Q: What does r²SCAN+rVV10 give for NiCu2In4 in R-3m (on the lattice of NiAu2In4)?
A: The DOS within ~0.2 eV of EF is 0.441 states/eV per atom.

Task: estimate the r²SCAN+SOC result for AgY2ScC in P4/mmm.
Answer: DOS within ~0.2 eV of EF 1.004 states/eV per atom